Calculated properties

Cl_O defect in a-Ga-Zn-O (Ga/Zn = 1/2), 4-fold O site, pre-defect Zn–O distances 1.90/1.92/1.95/2.04 Å / r²SCAN (remark: a learned potential made the glass; not checked against measurements; one site in one model; includes a lasting rearrangement of the glass) / reaction energy ΔE for V_O (charge 0) + ½Cl2 → filled site (charge +1) with EF at the conduction band minimum (negative if favourable): -2.08 eV / reaction energy ΔE for V_O (charge +2) + ½Cl2 → filled site (charge +1) with EF at the conduction band minimum (negative if favourable): -2.32 eV
F_O defect in a-In-Ga-O (In/Ga = 3/1), fourfold O site in the pristine host, with Ga at 1.95 Å and In at 2.14, 2.26 and 2.45 Å / HSE06 (relaxed in HSE06) (remark: a learned potential made the glass; not checked against measurements; one site in one model) / reaction energy ΔE for V_O (charge 0) + ½F2 → filled site (charge +1) with EF at the conduction band minimum (negative if favourable): -4.59 eV / reaction energy ΔE for V_O (charge +2) + ½F2 → filled site (charge +1) with EF at the conduction band minimum (negative if favourable): -4.29 eV
F on O's site in amorphous Ga-Zn oxide (Ga:Zn = 5:1), at an O site originally bonded to Ga at 1.85 Å, Ga at 1.85 Å, Ga at 1.89 Å / r²SCAN (remark: a learned potential made the glass; not checked against measurements; one site in one model; a lower form of another sort isn't counted) / reaction energy ΔE for V_O (charge 0) + ½F2 → filled site (charge +1) with EF at the conduction band minimum (negative if favourable): -3.40 eV / reaction energy ΔE for V_O (charge +2) + ½F2 → filled site (charge +1) with EF at the conduction band minimum (negative if favourable): -3.25 eV
one F atom replacing one O atom in a-InGaZnO4, O site originally coordinated by two Ga at 1.85 and 1.86 Å and one Zn at 2.11 Å / HISS (remark: a learned potential made the glass; not checked against measurements; one site in one model) / reaction energy ΔE for V_O (charge 0) + ½F2 → filled site (charge +1) with EF at the conduction band minimum (negative if favourable): -4.52 eV / reaction energy ΔE for V_O (charge +2) + ½F2 → filled site (charge +1) with EF at the conduction band minimum (negative if favourable): -5.29 eV
F_O in amorphous In-Ga-Zn-O (In:Ga:Zn = 2:1:1), O site with d(O–Ga) = 1.84 Å, d(O–Zn) = 1.86 Å, d(O–In) = 2.14 Å in the defect-free cell / HSE06 (relaxed in HSE06) (remark: a learned potential made the glass; not checked against measurements; one site in one model; includes a lasting rearrangement of the glass) / reaction energy ΔE for V_O (charge 0) + ½F2 → filled site (charge +1) with EF at the conduction band minimum (negative if favourable): -4.65 eV / reaction energy ΔE for V_O (charge +2) + ½F2 → filled site (charge +1) with EF at the conduction band minimum (negative if favourable): -4.27 eV
N_O in amorphous In-Ga-Zn-O (In:Ga:Zn = 2:3:1), O site originally coordinated by two Ga at 1.85 and 2.02 Å and one In at 2.09 Å / HSE06 (relaxed in HSE06) (remark: a learned potential made the glass; not checked against measurements, and a related check on crystals missed; one site in one model; includes a lasting rearrangement of the glass) / reaction energy ΔE for V_O (charge 0) + ½N2 → filled site (charge -1) with EF at the conduction band minimum (negative if favourable): 0.94 eV / reaction energy ΔE for V_O (charge +2) + ½N2 → filled site (charge -1) with EF at the conduction band minimum (negative if favourable): 1.19 eV
one N atom replacing one O atom in a-In2O3, 4-fold O site, pre-defect In–O distances 2.12/2.15/2.17/2.47 Å / HISS (remark: a learned potential made the glass; not checked against measurements, and a related check on crystals missed; one site in one model) / reaction energy ΔE for V_O (charge 0) + ½N2 → filled site (charge -1) with EF at the conduction band minimum (negative if favourable): 0.34 eV / reaction energy ΔE for V_O (charge +2) + ½N2 → filled site (charge -1) with EF at the conduction band minimum (negative if favourable): 0.52 eV
Cl_O defect in a-In-Ga-O (In/Ga = 1/1), O site originally coordinated by two Ga at 1.84 and 1.86 Å and one In at 2.08 Å / HSE06 (remark: a learned potential made the glass; not checked against measurements; one site in one model; includes a lasting rearrangement of the glass) / reaction energy ΔE for V_O (charge 0) + ½Cl2 → filled site (charge +1) with EF at the conduction band minimum (negative if favourable): -1.72 eV / reaction energy ΔE for V_O (charge +2) + ½Cl2 → filled site (charge +1) with EF at the conduction band minimum (negative if favourable): -0.94 eV
one N atom replacing one O atom in a-Ga2O3, Ga–O bond distances of 1.83, 1.93 and 1.95 Å at this oxygen site before the defect is introduced / HISS (remark: a learned potential made the glass; not checked against measurements, and a related check on crystals missed; one site in one model) / reaction energy ΔE for V_O (charge 0) + ½N2 → filled site (charge -1) with EF at the conduction band minimum (negative if favourable): -1.96 eV / reaction energy ΔE for V_O (charge +2) + ½N2 → filled site (charge -1) with EF at the conduction band minimum (negative if favourable): -4.07 eV
F_O in amorphous In-Ga-Zn-O (In:Ga:Zn = 4:1:1), averaged over sites / HISS (remark: a learned potential made the glass; not checked against measurements; the sites that gave a value needn't be typical) / reaction energy ΔE for V_O (charge 0) + ½F2 → filled site (charge +1) with EF at the conduction band minimum (negative if favourable): -4.85 eV / reaction energy ΔE for V_O (charge +2) + ½F2 → filled site (charge +1) with EF at the conduction band minimum (negative if favourable): -4.73 eV
F_O defect in a-Ga-Zn-O (Ga/Zn = 1/1), fourfold O site in the pristine host, with Ga at 1.91 Å and Zn at 1.98, 2.00 and 2.02 Å / HSE06 (relaxed in HSE06) (remark: a learned potential made the glass; not checked against measurements; one site in one model) / reaction energy ΔE for V_O (charge 0) + ½F2 → filled site (charge +1) with EF at the conduction band minimum (negative if favourable): -4.68 eV / reaction energy ΔE for V_O (charge +2) + ½F2 → filled site (charge +1) with EF at the conduction band minimum (negative if favourable): -4.05 eV
N_O defect in a-In-Zn-O (In/Zn = 5/1), O site originally coordinated by two Zn at 1.87 and 1.91 Å and one In at 2.03 Å / r²SCAN (remark: a learned potential made the glass; not checked against measurements, and a related check on crystals missed; one site in one model; in a larger cell the conduction band may take its electrons) / reaction energy ΔE for V_O (charge 0) + ½N2 → filled site (charge -1) with EF at the conduction band minimum (negative if favourable): 1.78 eV / reaction energy ΔE for V_O (charge +2) + ½N2 → filled site (charge -1) with EF at the conduction band minimum (negative if favourable): 2.43 eV
N_O defect in a-In-Ga-O (In/Ga = 1/2), parent site O, CN = 3: Ga (1.83 Å), In (2.06 Å), In (2.15 Å) / HSE06 (relaxed in HSE06) (remark: a learned potential made the glass; not checked against measurements, and a related check on crystals missed; one site in one model) / reaction energy ΔE for V_O (charge 0) + ½N2 → filled site (charge -1) with EF at the conduction band minimum (negative if favourable): -0.29 eV / reaction energy ΔE for V_O (charge +2) + ½N2 → filled site (charge -1) with EF at the conduction band minimum (negative if favourable): -0.72 eV
Cl_O in amorphous In-Ga-Zn-O (In:Ga:Zn = 1:1:2), averaged over sites / r²SCAN (remark: a learned potential made the glass; not checked against measurements) / reaction energy ΔE for V_O (charge +2) + ½Cl2 → filled site (charge +1) with EF at the conduction band minimum (negative if favourable): -2.26 eV
N_O defect in a-In-Ga-O (In/Ga = 2/1), O site originally coordinated by two Ga at 1.86 and 1.94 Å and one In at 2.26 Å / HISS (remark: a learned potential made the glass; not checked against measurements, and a related check on crystals missed; one site in one model) / reaction energy ΔE for V_O (charge 0) + ½N2 → filled site (charge -1) with EF at the conduction band minimum (negative if favourable): -1.15 eV / reaction energy ΔE for V_O (charge +2) + ½N2 → filled site (charge -1) with EF at the conduction band minimum (negative if favourable): 0.08 eV
F_O in amorphous In-Ga-Zn-O (In:Ga:Zn = 1:3:6), site: O, original bond lengths: O–Ga 1.87 and 1.95 Å, O–Zn 1.99 and 2.33 Å / HSE06 (relaxed in HSE06) (remark: a learned potential made the glass; not checked against measurements; one site in one model) / reaction energy ΔE for V_O (charge 0) + ½F2 → filled site (charge +1) with EF at the conduction band minimum (negative if favourable): -4.23 eV / reaction energy ΔE for V_O (charge +2) + ½F2 → filled site (charge +1) with EF at the conduction band minimum (negative if favourable): -4.32 eV